## pyroxene-type BiGaO₃
Kwant, on bands from HSE06 with spin-orbit coupling results
remark: or more
zero-bias tunnelling resistance-area product R0A: 5 log₁₀ of Ω cm²